Computed values

Ga2CrTeO8 in Cmmm, orthorhombic | PBEsol | density of electronic states g(E) within roughly 0.4 eV on either side of the Fermi level: 0.184 states/eV per atom | spin polarisation near the Fermi level: 88.97 % | largest single-site spin moment (m_max): 1.957 μB
Be5Fe in F-43m, cubic | HSE12s | theoretical bandgap energy: 0.00 eV
YSc4GaN6 in P2/m, monoclinic, +1.5% axial strain in the [100] direction | PBEsol | cell volume per atom: 11.6 Å³/atom
BaScAuSe3 in P21/m, monoclinic | r²SCAN | formation energy: -1.62 eV/atom
Cr6IrRh in Pm-3, cubic, under biaxial strain of -1% in the (001) plane | PBEsol | density of electronic states g(E) within roughly 0.2 eV on either side of the Fermi level: 1.499 states/eV per atom | strain energy E_s: 4.076 meV/atom | half-trace of the in-plane stress tensor (compression negative): -5.482 GPa
Co3NiCu2 in Amm2, orthorhombic | PBEsol | net spin moment: 0.93 μB/atom
W2AlC in P63/mmc, hexagonal, strained +3.38% in shear between [11-20] and [0001] | HSE06 | theoretical bandgap energy: 0.00 eV
TiAlMo5 in Fmm2, orthorhombic, at 3 GPa | PBEsol | cell volume per atom: 15.1 Å³/atom
Ni7Cu2 in P-62m, hexagonal | PBEsol | density of electronic states g(E) within roughly 0.2 eV on either side of the Fermi level: 1.625 states/eV per atom | spin polarisation near the Fermi level: -75.80 % | polycrystalline shear modulus in the Voigt-Reuss-Hill approximation: 64.99 GPa | polycrystalline Young's modulus (Hill): 176.8 GPa | elastic constant C11: 335.2 GPa | elastic constant C12: 178.8 GPa
Ti3Cu4 in I4/mmm | BEEF-vdW | net spin moment: 0.06 μB/atom
CaZnSeTe in R3m | PBEsol (remark: doubtful: the cell is unstable against strain in DFT) | elastic constant C11: 47.15 GPa | elastic constant C12: 26.54 GPa | elastic constant C13: 26.12 GPa | elastic constant C33: 90.68 GPa | elastic constant C44: -10.91 GPa
Hf3Ta2CrN6 in P3m1 | PBEsol | net spin moment: 0.18 μB/atom
HfSTe in P21/m, monoclinic | r²SCAN+rVV10 | formation energy: -1.42 eV/atom
Sn2SiSe3S in Cc, monoclinic | HSE06 | cell volume per atom: 29.5 Å³/atom
RhSn2 in Cmce, orthorhombic, under biaxial strain of +2% in the (010) plane | SCAN | density of electronic states g(E) within roughly 0.4 eV on either side of the Fermi level: 0.348 states/eV per atom
FePtNi4 in Cmmm, +1.5% biaxial strain in the (100) plane | r²SCAN | cell volume per atom: 11.8 Å³/atom